A-type La2O3, scandium on the lanthanum site, charge 0, atom: O with 5 La at 2.51 to 2.75 Å and 1 Sc at 3.23 Å, 3.2 Å from the defect / PBEsol ΔSCF on r2SCAN geometries (remark: such values missed their lab check) / O 1s core-level shift relative to the same site in the perfect crystal: -0.17 eV / O 1s core-level shift with respect to the site-averaged pristine bulk value: -0.43 eV
amorphous Ga2O3, O atom (neighbours Ga at 1.81 Å (which has 4 O), Ga at 1.86 Å (5 O), Ga at 2.08 Å (4 O); 2.18 Å from the defect) at an O vacancy (charge 0; the missing O was bonded to 3 Ga; nearest metals Ga at 1.4 Å, Ga at 1.7 Å, Ga at 2.3 Å, Ga at 3.0 Å and Ga at 3.6 Å) / LAK ΔSCF on r2SCAN geometries (remark: not checked against measurements; a learned potential made the glass) / O 1s core-level binding energy shift relative to the O average in the defect-free film: -0.35 eV
α-quartz GeO2 in P3_121, pair made of nitrogen on the oxygen site and interstitial hydrogen, charge 0, atom: O with 2 Ge at 1.76 to 1.77 Å, 2.2 Å from the defect / HSE06 ΔSCF on r2SCAN geometries (remark: such values missed their lab check) / O 1s BE shift vs. pristine crystal: 0.14 eV
amorphous indium-zinc oxide (5:1 In:Zn), O atom (neighbours Zn at 1.93 Å (which has 4 O), In at 2.07 Å (6 O), In at 2.10 Å (5 O)), defect-free, melt-quenched sample 6 / HSE06 ΔSCF on r2SCAN geometries (remark: not checked against measurements; a learned potential made the glass) / O 1s core-level binding energy shift relative to the O average in the defect-free film: -0.24 eV
a-HfO2/a-In3GaZn2O8 stack, O atom (bonded to 1 H at 0.97 Å, 1 Ga at 1.90 Å and 1 In at 2.21 Å; bonded to the added H; 6.3 Å into the amorphous In3GaZn2O8 from the interface) at W on In's site with added H (charge +4; 4.5 Å into the amorphous In3GaZn2O8 from the interface) in a stack / HSE06 ΔSCF (remark: atoms' shifts narrowly missed their lab check; one small model of the interface; includes a wider rearrangement of the stack) / O 1s binding energy shift with respect to the same atom without the defect: 2.92 eV
α-cristobalite SiO2(101) with a surface Si–CH3 density of 4.9 nm⁻², O atom (in O4Ru; bonded to Ru, and to C of the surface) of reacted RuO4 (turned into CH3O4Ru (with CH3 from the slab, on Si)), adsorbed at an areal density of 0.61/nm² / PBEsol ΔSCF on r2SCAN+rVV10 geometries (remark: not checked against measurements; other products may be lower; less sure, as electrons probably drifted into a level that the hole pulls down) / O 1s binding energy shift relative to O bonded to Ru in gas-phase RuO4: -1.67 eV
adsorbate-free Mo(110), O atom (bonded to N, and to Mo of the surface) of intact adsorbed Co(CO)3(NO), adsorbed at an areal density of 0.89/nm² / r2SCAN ΔSCF on r2SCAN+rVV10 geometries (remark: not checked against measurements) / BE(O 1s) + Φ(adsorbate-free surface) − BE(O 1s, O bonded to N in Co(CO)3(NO) gas): -5.10 eV / O 1s BE shift, initial-state part (adsorbate-free surface WF added, reference: O bonded to N in gas-phase Co(CO)3(NO)): -2.24 eV / electronic relaxation part of the work-function-corrected oxygen 1s XPS shift vs. O attached to N in Co(CO)3(NO) vapour (Φ of the adsorbate-free surface added): -2.86 eV
HfO2 (amorphous) contacted on both sides by Ti3AlC(001), added O atom (bonded to 1 Al at 1.85 Å, 1 Hf at 2.02 Å and 2 Ti at 2.22 to 2.36 Å; 1.2 Å outside the electrode's outer plane) at interstitial O (1.2 Å outside the electrode's outer plane) in a stack / r2SCAN ΔSCF (remark: atoms' shifts narrowly missed their lab check; one small model of the interface; includes a wider rearrangement of the stack; the stack's own moments are left out; the shift's zero is unsure by a few tenths of an eV) / O 1s core-level shift relative to the mean binding energy 3 to 5.5 Å from the metal in defect-free amorphous HfO2: -0.44 eV
amorphous InGaZnO_x (In/Ga/Zn molar ratio 1/4/1), O atom (neighbours Ga at 1.82 Å (which has 3 O), Ga at 1.86 Å (5 O), Zn at 2.02 Å (5 O); 2.86 Å from the defect) at interstitial H (charge -1; as H on metal; nearest metals Ga at 1.6 Å, Zn at 1.8 Å, Ga at 2.8 Å, Ga at 2.9 Å and In at 3.1 Å) / HSE06 ΔSCF on r2SCAN geometries (remark: not checked against measurements; a learned potential made the glass; usually not the lowest form at this charge; includes a lasting rearrangement of the glass; without the cell's charged background, about 0.2 eV higher per unit of positive charge) / O 1s core-level binding energy shift relative to the O average in the defect-free film: -0.60 eV
amorphous gallium-zinc oxide (1:5 Ga:Zn), O atom (neighbours Ga at 1.88 Å (which has 4 O), Zn at 1.94 Å (4 O), Zn at 2.05 Å (4 O), Zn at 2.27 Å (4 O); 2.79 Å from the defect) at an O vacancy (charge +2; the missing O was bonded to 4 Zn; nearest metals Zn at 2.1 Å, Zn at 2.6 Å, Zn at 2.7 Å, Zn at 2.8 Å and Zn at 3.4 Å) / LAK ΔSCF on r2SCAN geometries (remark: not checked against measurements; a learned potential made the glass; without the cell's charged background, about 0.2 eV higher per unit of positive charge) / O 1s core-level binding energy shift relative to the O average in the defect-free film: 0.22 eV
HfO2-covered Si(001), O atom (bonded to 1 P at 1.66 Å and 1 Si at 1.68 Å with an angle of 148°; bonded to the added P; at the interface) at a Si dangling bond (backed by two Si and one O) with P in place of the Si (charge 0; 0.4 Å into the Si from the interface) in a stack / HSE06 ΔSCF (remark: atoms' shifts narrowly missed their lab check; one small model of the interface) / O 1s CLS vs. mean BE inside defect-free a-HfO2: 1.12 eV
amorphous InGaZnO_x (In/Ga/Zn molar ratio 1/2/1), O atom (neighbours Ga at 1.84 Å (which has 4 O), Ga at 1.90 Å (5 O), In at 2.39 Å (5 O)), defect-free, melt-quenched sample 6 / HSE06 ΔSCF on r2SCAN geometries (remark: not checked against measurements; a learned potential made the glass) / O 1s core-level binding energy shift relative to the O average in the defect-free film: -0.19 eV
amorphous indium-zinc oxide (2:1 In:Zn), O atom (neighbours Zn at 2.01 Å (which has 3 O), Zn at 2.02 Å (4 O), In at 2.24 Å (5 O), In at 2.28 Å (6 O); 2.65 Å from the defect) at an O vacancy with one H 2.7 Å away (charge -1; as H on metal; the missing O was bonded to 3 In and 1 Zn; the metals nearest to the vacant site are In at 1.5 Å, In at 2.1 Å, Zn at 2.2 Å, In at 2.4 Å and In at 3.7 Å) / LAK ΔSCF on r2SCAN geometries (remark: not checked against measurements; a learned potential made the glass; it may ionize in a larger cell; metals trap two of the electrons, and in HSE06 such forms are almost never as stable as charge +1; without the cell's charged background, about 0.2 eV higher per unit of positive charge) / O 1s core-level binding energy shift relative to the O average in the defect-free film: -0.19 eV
amorphous InGaZnO_x (In/Ga/Zn molar ratio 10/1/1), O atom (neighbours Zn at 2.02 Å (which has 4 O), In at 2.05 Å (5 O), In at 2.12 Å (6 O)), defect-free, melt-quenched sample 6 / LAK ΔSCF on r2SCAN geometries (remark: not checked against measurements; a learned potential made the glass) / O 1s core-level binding energy shift relative to the O average in the defect-free film: -0.06 eV
(111)-oriented CoSi2 with a bare surface ending in the atomic planes Si, Co, Si, O atom (in O3Ru; bonded to Ru, and to Si and Co of the surface) of reacted RuO4 (split into O3Ru (on Co and Si) and O (on Co and Si)), adsorbed at an areal density of 0.91/nm² / r2SCAN ΔSCF on r2SCAN+rVV10 geometries (remark: not checked against measurements; other products may be lower) / BE(O 1s) + Φ(adsorbate-free surface) − BE(O 1s, O bonded to Ru in RuO4 gas): -3.65 eV / O 1s BE shift, initial-state part (adsorbate-free surface WF added, reference: O bonded to Ru in gas-phase RuO4): -0.93 eV / electronic relaxation part of the work-function-corrected oxygen 1s XPS shift vs. O attached to Ru in RuO4 vapour (Φ of the adsorbate-free surface added): -2.72 eV
SiO2-covered Si(001), O atom (bonded to 2 Si at 1.59 to 1.66 Å with an angle of 152°; 3.5 Å from the defect's centre; 0.7 Å into the Si from the interface) at P on Si's site with added H (charge +2; 2.7 Å into the Si from the interface) in a stack / r2SCAN ΔSCF on HSE06 geometries (remark: atoms' shifts narrowly missed their lab check; one small model of the interface; includes this model's interface dipole) / O 1s CLS vs. mean BE inside defect-free a-SiO2: -0.02 eV
amorphous In-Ga-Zn oxide (In:Ga:Zn = 5:1:3), O atom (neighbours Zn at 1.92 Å (which has 5 O), In at 2.12 Å (5 O), Zn at 2.13 Å (4 O), In at 2.17 Å (6 O); 2.51 Å from the defect) at interstitial H (charge -1; as H on metal; nearest metals Zn at 1.7 Å, In at 1.9 Å, In at 2.7 Å, In at 3.3 Å and Ga at 3.3 Å) / LAK ΔSCF on r2SCAN geometries (remark: not checked against measurements; a learned potential made the glass; usually not the lowest form at this charge; without the cell's charged background, about 0.2 eV higher per unit of positive charge) / O 1s core-level binding energy shift relative to the O average in the defect-free film: -0.69 eV
a-InGaZnO4 cooled at a rate of 270 × 10¹² K/s, O atom (of a hydroxyl; neighbours In at 2.15 Å (which has 5 O), Zn at 2.30 Å (5 O), In at 2.42 Å (5 O); H at 0.974 Å; 0.97 Å from the defect) at interstitial H (charge +1; as a hydroxyl; nearest metals Zn at 2.6 Å, In at 2.6 Å, In at 2.7 Å, Zn at 2.9 Å and Ga at 3.2 Å) / r2SCAN ΔSCF (remark: a learned potential made the glass; includes a lasting rearrangement of the glass; without the cell's charged background, about 0.2 eV higher per unit of positive charge) / O 1s core-level binding energy shift relative to the O average in the defect-free film: 1.17 eV
bare GaN(10-10), O atom (in C4H10AlO; bonded to C and Al, and to Ga of the surface) of reacted AlMe2(OiPr) (split into C4H10AlO (on Ga and N) and CH3 (on Ga)), coverage 1.01 per nm² / HSE06 ΔSCF on r2SCAN+rVV10 geometries (remark: not checked against measurements; other products may be lower) / O 1s core-level shift with respect to O bound to C and Al in gaseous dimethylaluminum isopropoxide: 0.17 eV
a-Al2O3/a-SiO2 stack, O atom (bonded to 3 Al at 1.79 to 1.90 Å; 3.4 Å from the defect's centre; 3.8 Å into the amorphous Al2O3 from the other interface) at an O vacancy (charge +2; 4.4 Å into the amorphous Al2O3 from the interface) in a stack / r2SCAN ΔSCF on HSE06 geometries (remark: atoms' shifts narrowly missed their lab check; one small model of the interface; includes a wider rearrangement of the stack) / O 1s CLS vs. mean BE inside defect-free a-Al2O3: 1.18 eV
amorphous In-Ga-Zn oxide (In:Ga:Zn = 2:1:2), O atom (neighbours Ga at 1.81 Å (which has 4 O), Zn at 2.01 Å (3 O), In at 2.43 Å (6 O), In at 2.51 Å (6 O); 3.15 Å from the defect) at an O vacancy (charge 0; the missing O was bonded to 3 In and 1 Zn; nearest metals In at 1.7 Å, Zn at 1.8 Å, In at 2.1 Å, In at 2.6 Å and Zn at 3.5 Å) / LAK ΔSCF on r2SCAN geometries (remark: not checked against measurements; a learned potential made the glass) / O 1s core-level binding energy shift relative to the O average in the defect-free film: 0.21 eV
Al2O3 on GaN(0001), O atom (bonded to 3 Al at 1.79 to 1.85 Å; 2.5 Å from the defect's centre; 1.0 Å into the amorphous Al2O3 from the interface at the N face (000-1) of GaN) at an N vacancy (charge +3; 0.9 Å into the GaN from the interface at the N face (000-1) of GaN) in a stack / HSE06 ΔSCF (remark: atoms' shifts narrowly missed their lab check; one small model of the interface; the glass has partly ordered) / O 1s CLS vs. mean BE inside defect-free a-Al2O3: 1.91 eV
rhombohedral perovskite LaAlO3, pair made of silicon on the aluminum site and strontium on the lanthanum site, charge 0, atom: O with 1 Si at 1.81 Å, 1 Al at 2.00 Å, 3 La at 2.53 to 2.69 Å and 1 Sr at 2.86 Å, 1.8 Å from the defect / HSE06 ΔSCF on r2SCAN geometries (remark: such values missed their lab check) / O 1s BE shift vs. pristine crystal: 0.35 eV
α-Al2O3 in R-3c, rhenium on the aluminum site, charge -2, atom: O with 3 Al at 1.77 to 1.90 Å and 1 Re at 2.16 Å, 2.2 Å from the defect / PBEsol ΔSCF on r2SCAN geometries (remark: such values missed their lab check) / O 1s BE shift vs. pristine crystal: -1.50 eV